Simulation summary

crystal; case; functional; remark; result
methylated a-SiO2 slab modeling SiOCH, bearing 2.8 Si-CH3 groups and 1.4 OH groups per nm²; "reaction O-H* + SiH(NMe2)3 → O-SiH(NMe2)2* + HNMe2 (SiH(NMe2)3 = tris(dimethylamino)silane) at a full inhibitor layer of (dimethylamino)trimethylsilane (bound by SiMe3(NMe2) + H* → SiC3H9* + C2H7N; 0.7 per nm²), surface cell area 1.45 nm²"; r2SCAN+rVV10; "not checked against measurements; one patch of a glass that a learned potential made; the slab may have a lower form"; "TS energy relative to separated reactants 1.26 eV; activation barrier from the adsorbed state 2.00 eV; change in transition-state energy on inhibition, inhibited minus uninhibited, most favourable site on each surface 1.62 eV; final-state energy with products adsorbed, relative to reactants at infinite separation -0.59 eV; energy of the separated products relative to the separated reactants -0.36 eV"
bare TiN(100) slab; "reaction [C4H9S]* + Ru(cymene)(chd) → [C4H9S]Ru(cymene)* + chd (Ru(cymene)(chd) = (1,3-cyclohexadiene)(p-cymene)ruthenium) at a full inhibitor layer of butanethiol (bound by BuSH → C4H9S* + ½ H2; 5.6 per nm²), less one molecule per cell,, surface cell area 1.78 nm²"; optB88-vdW//r2SCAN+rVV10; "not checked against measurements; from a constrained structure, not a true saddle; its electronic state is in doubt; the reference layer relaxed to a lower form"; "TS energy relative to separated reactants 3.40 eV; activation barrier from the adsorbed state 4.34 eV"